Computed values

With LAK with a full core hole on r2SCAN geometries, we obtain for a hydroxyl's O at interstitial H (charge +1) in amorphous Ga-Zn oxide (Ga:Zn = 1:1) (remark: such values missed their lab check; a learned potential made the glass; some sites include a lasting rearrangement of the glass) a shift in the O K-edge onset energy relative to the same atom in the defect-free structure, highest value among 32 sites of 2.70 eV, a 1σ(ΔE_onset) for O K-edge absorption over 32 sites of 0.42 eV, an O K-edge XANES onset-energy shift relative to the defect-free host at the same atom, averaged over the 6 sites coordinated by 2 Ga of 1.87 eV, an O K-edge XAS onset shift vs. the same atom without the defect (mean of the 12 sites with 1 Ga and 1 Zn nearest neighbors) of 1.66 eV, an O K-edge XAS onset shift vs. the same atom without the defect (mean of the 9 sites with 1 Ga and 2 Zn nearest neighbors) of 1.78 eV and an O K-edge XANES onset-energy shift relative to the defect-free host at the same atom, averaged over the 5 sites coordinated by 3 Zn of 1.91 eV. Calculations on C on Al's site next to Y on Al's site in alpha-Al2O3 (R-3c) (charge +2, spin 1/2, about C1 symmetry, nucleus: O with 3 Al at 1.82 to 2.01 Å, with the most spin) with DD-PBE0 on HSE06 geometries yield an isotropic ¹⁷O hyperfine constant A_iso of -51.7 MHz, a uniaxial hyperfine constant b of the oxygen-17 nucleus (A∥ = a + 2b) of -114 MHz, a ¹⁷O quadrupolar coupling constant CQ of -12.0 MHz and a spin-up minus spin-down electron count in the atom's Voronoi cell of 0.717 electrons. With r2SCAN+rVV10, we obtain for SiMe3Cl adsorbed on GaN(0001), with H on three in four of the top Ga atoms (coverage 0.95 per nm², intact) (remark: the slab has an unscreened polarization field; at best metastable, as a reacted form is lower in r2SCAN+rVV10; a bond of the surface opens) a shortest adsorbate–surface Cl–Ga distance of 2.51 Å, a largest Δd(Si-Cl) on adsorption of 0.070 Å and a largest Δd(Si-C) on adsorption of -0.011 Å. Calculations on a gain peak (mostly the symmetric C-H stretch of CH3 bonded to Si) in the infrared difference spectrum (after less before, reacting groups only, field normal to the surface, 20 cm-1 line width) of the step SiMe3(NMe2) → SiMe3* + NMe2* on bare MgO(100) (1.4 nm² cell) with r2SCAN+rVV10 (remark: such values missed their lab check in r2SCAN+rVV10; the product may have lower forms) yield a harmonic frequency ω of 3001 cm^-1. Calculations on substitutional zinc on an nickel site in a-Ni₅₅W₄₅ (mean over sites) with RPBE on r2SCAN geometries (remark: not checked against measurements; a learned potential made the glass; only 1 site gave a value; sites were chosen for an easy hop of the host's atom) yield a dopant–vacancy pair binding energy, adjacent Ni vacancy, positive if attractive of -0.27 eV. Calculations on the reaction O-SnI3* + H2O → O-SnI2(OH)* + HI (co-reactant's ligand exchange; following O-H* + SnI4 → O-SnI3* + HI; the grafted Sn is bonded to one O and one OH of the surface) on hydroxylated bixbyite In₂O₃(111) with 3.4×10¹⁴ cm⁻² bridging OH groups (1.78 nm² cell) with rev-vdW-DF2//r2SCAN+rVV10 (remark: r2SCAN+rVV10 missed its lab check on barriers; a higher saddle may lie on the way; a lower path may exist; the barrier may be largely the molecule's release from another site) yield an activation barrier from the adsorbed state of 1.49 eV, a saddle-point energy relative to the separated reactants of 0.56 eV, a reverse activation barrier measured from the adsorbed final state of 0.21 eV and an energetic span of the reaction path, desorption included (largest rise from any state to a later one) of 1.68 eV. Calculations on 6L WS₂ (AbA/CaC/AbA/BcB/CaC/AbA) (sites lettered from the bottom, anions in capitals) with r2SCAN+rVV10 (remark: not checked against measurements) yield a proportion of the conduction-band-edge state localised in layer 5 from the bottom of 3 % and a proportion of the conduction-band-edge state localised in layer 6 from the bottom of 0.00 %. With PBEsol on HSE06 geometries, we obtain for the Zr–F complex (Zr_Hf–F_O) in orthorhombic HfO₂ (Pca2₁) (charge 0, spin 1/2, on the O site with 3 Hf at a mean 2.10 Å, about C1 symmetry, nucleus: Hf with 7 O at 2.06 to 2.25 Å, 3.22 Å from the atom with the most spin) (remark: hardly checked against measurements for such a metal; the electron may be partly the host's own; the isotropic part lacks core polarization) an isotropic hyperfine coupling constant of ¹⁷⁷Hf of -5.73 MHz and a ¹⁷⁷Hf anisotropic hyperfine parameter b (A∥ = a + 2b) of 4.36 MHz. Calculations on the Pt–Ga complex (Pt_Si–Ga_Si) in Si (charge 0, spin 1/2, about Cs symmetry, nucleus: Pt with 3 Si at 2.33 to 2.35 Å and 1 Ga at 2.50 Å, part of the defect and with the most spin) with HSE yield a spin-up minus spin-down electron count in the atom's Voronoi cell of 0.214 electrons, a Ns↑ − Ns↓ in the atom's PAW sphere of -0.002 electrons, a p-orbital spin population in the atom's PAW sphere of 0.027 electrons and a d-orbital spin population in the atom's PAW sphere of 0.065 electrons. With HISS + transition-state theory with r2SCAN prefactors, we obtain for interstitial O in amorphous In-Zn oxide (In:Zn = 1:3) (mean over sites) (remark: a learned potential made the glass; not checked against measurements; it may sooner change its charge at some sites; a lower hop is often missed) a decimal logarithm of the per-second rate at which the extra oxide ion moves on over the lowest barrier, charge -2, at 100 °C of 3.2, a decimal logarithm of the per-second rate at which the extra oxide ion moves on over the lowest barrier, charge -2, at 250 °C of 6.0 and a decimal logarithm of the per-second rate at which the extra oxide ion moves on over the lowest barrier, charge -2, at 400 °C of 7.5. With optB86b-vdW on r2SCAN geometries, we obtain for In incorporated on the Ru sublattice in cubic RuTi (Pm-3m) (remark: not checked against measurements) a solution energy of In relative to bulk In and bulk Ru of 2.22 eV. With HSE, we obtain for Pd at a substitutional site in cubic diamond (C) (net spin 1 μB at charge +1 and 2 μB at charge 0) (remark: the spin is unsure; such energies were too low in their lab check) a vertical emission energy for radiative electron capture at charge state +1 of 2.83 eV, a vertical photoionization energy for electron emission from charge state 0 of 3.31 eV, a vertical photoluminescence energy for hole capture at charge 0 of 1.99 eV and a vertical photoionization energy for hole emission from charge state +1 of 2.47 eV. Calculations on the reaction O-H* + O-GaEt2* → (O)2GaEt* + C2H6 (later ligand exchange; following O-H* + GaEt3 → O-GaEt2* + C2H6; the grafted Ga is bonded to one O and one OH of the surface) on hydroxylated rutile SnO2(110), with 4.7 terminal OH and 4.7 bridging OH per nm² (1.29 nm² cell) with transition-state theory on rev-vdW-DF2//r2SCAN+rVV10 (remark: r2SCAN+rVV10 missed its lab check on barriers; a lower path may exist; other bonds change too; sensitive to the slab's thickness) yield a log10 of the rate constant in s⁻¹ at 100 °C of -2.3, a log10 of the rate constant in s⁻¹ at 200 °C of 0.8, a log10 of the rate constant in s⁻¹ at 300 °C of 2.7 and a log10 of the rate constant in s⁻¹ at 400 °C of 4.1. With r2SCAN on r2SCAN+rVV10 geometries, we obtain for a free-standing ZrO₂ slab (parent phase: non-polar orthorhombic Pbcn, orientation: (100), cation layers: 6) (indexed on a 5.0 × 5.6 × 5.2 Å cell, with 1 × (O replaced by NH) on each face per 29 Å² cell) (remark: not checked against measurements; the Pbcn crystal isn't quite a minimum; the bare film is only metastable; it may have no barrier to the lower form; only metastable) a reaction energy ΔE per replacement of O with NH on the pristine film, consuming NH₃ and releasing H₂O (negative if favourable) of 0.922 eV. With r2SCAN molecular dynamics, we obtain for one impact of a neutral 25 eV Ar atom on free monolayer of h-BN (incident along the normal, on a line that passes 0.08 Å from N at the top and 1.38 Å from B at the top, slab at 0 K, depths below the host's highest atom, negative above it) (remark: one trajectory, not a mean) an instantaneous separation r between the projectile and its nearest neighbour at 103 fs of 2.95 Å. With optB88-vdW//rev-vdW-DF2, we obtain for the reaction Al(C2H5)2(EtCp)* → Al(C2H5)(EtCp)* + C2H5* on Al-terminated NiAl(100) (remark: this method puts whole depositions too far uphill; an adsorbate's ring lies on the surface, and has nearly left its metal) a reaction energy at infinite separation of the adsorbed species of -0.37 eV. Calculations on the splitting of adsorbed SiFI into adsorbed SiF and one iodine adatom on the silicon-terminated (210) face of HfSi (axis lengths b < c < a) with harmonic transition-state theory on optB88-vdW//rev-vdW-DF2 (remark: the same calculation in rev-vdW-DF2 missed its lab check on barriers) yield a log10 k_fwd (s⁻¹) at 200 °C of 8.5, a log10 k_fwd (s⁻¹) at 300 °C of 9.3, a log10 k_fwd (s⁻¹) at 400 °C of 9.8 and a log10 of the site-normalized backward rate constant in s⁻¹ at unit coverages, 300 °C of 8.5. With r2SCAN with semicore states, we obtain for an O atom (bonded to 2 Ga and 1 Zn at 1.85 to 1.89 Å) in amorphous multicomponent oxide with In, Ga and Zn cations in a mole ratio of 1:1:2 (defect-free, quenched sample 8) (remark: such values missed their lab check; a learned potential made the glass) a ¹⁷O quadrupolar coupling constant C_Q of 5.39 MHz. With HSE06 on r2SCAN geometries, we obtain for a Ga atom (bonded to 5 O; 2.79 Å from the defect) at interstitial H (charge -1; as a hydroxyl; nearest metals Ga at 2.4 Å, Ga at 2.7 Å, Ga at 2.7 Å, In at 2.7 Å and In at 2.8 Å) in amorphous In-Ga-Zn oxide (In:Ga:Zn = 1:3:2) (remark: such values missed their lab check; a learned potential made the glass; metals trap two of the electrons, and in HSE06 such forms are almost never as stable as charge +1) a ⁷¹Ga quadrupole coupling constant (C_Q) of 15.9 MHz. Calculations on Sc(N(CH3)2)3 adsorbed on Al/Sc-terminated Al3Sc(111) precovered with 10.3 H per nm² (2.03 nm² cell) with optB88-vdW//rev-vdW-DF2 (remark: the same calculation in rev-vdW-DF2 missed its lab check on clean surfaces; the surface itself rearranges) yield an adsorbate binding energy (negative = attractive) of -2.49 eV and a weakening of adsorption relative to the clean surface (positive if weaker) of 0.44 eV. With r²SCAN, we obtain for Zn diffusing by the vacancy mechanism in hexagonal TaN (P-62m) (on Ta's site, paired with a vacancy of Ta) a zinc Bader net charge in the minimum-energy state of 0.88 e, a μ(Zn) in the lowest-energy state of 0 μB, a relaxation volume Ω_rel of the lowest-energy state of -4.1 Å3 and a shortest Zn–N interatomic distance in the most stable configuration of 2.03 Å. Calculations on a Zn atom (bonded to 4 O; 3.88 Å from the defect) at an O vacancy (charge +2; the missing O was bonded to 2 In and 2 Zn; nearest metals In at 2.4 Å, Zn at 2.5 Å, Zn at 2.7 Å, In at 2.8 Å and Zn at 2.9 Å) in amorphous indium zinc oxide with an atomic In:Zn ratio of 1:2 with HSE06 on r2SCAN geometries (remark: such values missed their lab check; a learned potential made the glass; includes a lasting rearrangement of the glass) yield a C_Q (e²qQ/h) of ⁶⁷Zn of 27.1 MHz. With HISS, we obtain for Pd incorporated on the In sublattice in InP (net spin 2 μB at charge +1 and 3 μB at charge 0) (remark: the same atoms are lower as another defect; the spin is unsure; this method missed its lab check) a (+1/0) donor level above the valence band of 0.08 eV and a donor ionization energy (+1/0) of 1.65 eV. With ωB97X-D3(BJ), we obtain for the reactant complex of the gas-phase abstraction Ru(MeCp)2 + NH2 → Ru(cyclo[C(CH2)CHCHCHCH])(MeCp) + NH3 (doublet) an entropy with respect to the infinitely separated reactants (298 K, 1 bar) of -100.2 J/(mol K), a Hirshfeld partial charge summed over the first reactant's atoms of 0.02 e and a spin density summed over the first reactant's atoms of 0.01. With r²SCAN, we obtain for N on O's site next to interstitial H in wurtzite ZnO (P63mc) (net spin 1 μB at charge +3 and 0 μB at charge +2) (remark: one charge is never the lowest (negative U); the pair isn't bound at some charges; one charge would lose its carrier to a band; such energies were too low in their lab check) a vertical emission energy for radiative electron capture at charge state +3 of 0.68 eV and a vertical photoionization energy for hole emission from charge state +3 of 0.58 eV. With PW6B95-D3(BJ)//ωB97X-D3(BJ), we obtain for the gas-phase ligand exchange In(CH3)3 + Al(N(CH3)2)3 → In(N(CH3)2)(CH3)2 + Al(N(CH3)2)2(CH3) (remark: not checked against measurements) an enthalpy change of the reaction at 298 K of 36.4 kJ/mol. Calculations on Pd diffusing by the vacancy mechanism in orthorhombic IrSi (Pnma) (on Ir's site, paired with a vacancy of Ir, axes b < a < c) with RPBE on r2SCAN geometries (remark: not checked against measurements) yield an Eb(solute–vacancy), with Eb > 0 for attraction of 0.02 eV. Calculations on an ordered monolayer of the thiol C12H26S (R-SH → RS* + H*, R = dodecyl, H* on a surface anion) on bare tetragonal SrTiO3(001), TiO2-ended with r2SCAN+rVV10 on rev-vdW-DF2 geometries (remark: this kind of calculation missed its lab check; at one density or more, protons moved, so the layer isn't quite the equation's product) yield a more stable of the coverages 3.3 and 4.95 by energy per molecule of 4.95 molecules/nm². Calculations on Mo impurity in cubic NiSi₂ (Fm-3m) (rich limits set by the pure elements or spontaneous vacancies, ignoring other compounds) with optB86b-vdW on r2SCAN geometries (remark: the same calculation in r2SCAN missed its lab check; this route is in doubt) yield an activation energy for Ni-vacancy-mediated diffusion at equilibrium under Ni-rich conditions, referenced to the most stable site of 6.31 eV and an activation energy for Ni-vacancy-mediated diffusion at equilibrium under Si-rich conditions, referenced to the most stable site of 4.35 eV. Calculations on polar orthorhombic (Pca21) Hf0.5Zr0.5O2 with Ca on 6.25% of the cation sites and Ta on 12.5% of the cation sites (stress-free, one quasi-random Hf13Zr13Ta4Ca2O64 cell, single domain, axis 1 the long one and 3 along the polarization as counted from fluorite) with LDA (remark: not checked against measurements) yield a piezoelectric tensor component d33 of -3.6 pm/V, a piezoelectric tensor component d31 of -1.3 pm/V, a piezoelectric tensor component d32 of -2.2 pm/V, a piezoelectric tensor component d15 of -1.0 pm/V, a piezoelectric tensor component d24 of 9.7 pm/V and a thin-film piezoelectric coefficient d33,f along c, substrate-clamped of -4.89 pm/V. With binary-encounter-Bethe (BEB) theory on G0W0 levels//ωB97X-D3(BJ), we obtain for gaseous TMDSO (name: 1,1,3,3-tetramethyldisiloxane) (remark: this method missed its lab check) a maximum total electron-impact ionization cross section of 21.4 Å². With r²SCAN, we obtain for V_O defect in the interface region of HfSiO₄ on Si(001) (5.6 Å into the amorphous HfSiO4 from interface 1, the upper (001) face of Si against HfSiO4, at a site bonded to 1 Hf + 1 Si, Fermi level at the VBM of Si, against O2 molecules) (remark: one site in one model; not converged with the cell's size; a lower structure may be missing; not checked against measurements) a defect formation energy E_f for q = +2 of 6.70 eV.